| Compound | Space group | Functional | E_f [eV per atom] |
|---|---|---|---|
| ThCu2H2 | P6/mmm | r2SCAN+rVV10 | -0.29 |